First-principles data

the perovskite modification of CaHfO3 (coherently strained (111) film, biaxial ε∥ = +2%, P21/c symmetry, referred to pseudocubic axes with c ≥ b ≥ a) was studied in PBEsol on r2SCAN+rVV10 geometries (remark: not checked against measurements), where its average a-axis dynamical effective charge of calcium equals 2.45 e, its site-averaged b-axis Born effective charge of calcium equals 2.45 e, its average c-axis Born charge of calcium equals 2.37 e, its average a-axis dynamical effective charge of hafnium equals 5.63 e, its site-averaged b-axis Born effective charge of hafnium equals 5.63 e and its average c-axis Born charge of hafnium equals 5.55 e.
Within PBEsol on r2SCAN+rVV10 geometries, Ruddlesden-Popper-type Ca3Ti2O7 (Cmc2_1, fully optimized at zero pressure, axes referred to the Ruddlesden-Popper aristotype, a ≤ b) (remark: not checked against measurements) is found to have an average a-axis dynamical effective charge of calcium of 2.38 e, a site-averaged b-axis Born effective charge of calcium of 2.38 e, an average c-axis Born charge of calcium of 2.62 e, an average a-axis dynamical effective charge of titanium of 6.74 e, a site-averaged b-axis Born effective charge of titanium of 6.74 e and an average c-axis Born charge of titanium of 5.78 e.